DFT results

- titanium silicide Ti5Si3 [#193], bound Br–vacancy pair, with the vacancy on the Si site,, 9 Ti and 2 Si around the Br atom, energy to form the vacancy counted, Br2 gas as the Br source, removed Si placed in a pure Si reservoir: r²SCAN (remark: not checked against measurements) solution energy without ZPE correction 1.85 eV, E_sol (with ZPE) 1.87 eV
- B1 MgO, Na interstitial, defect charge +1, concentration 1e20 cm⁻³, carrier-phonon scattering not included: HSE06 (partly with r2SCAN force constants) + T-matrix and Boltzmann transport (remark: the same calculation in r2SCAN missed its lab check on dopants that give free carriers; the defect's scattering is probably a little low; may not be converged in the phonon mesh) κL (300 K, massless defect, IFC perturbation only) 34.5 W/(m K)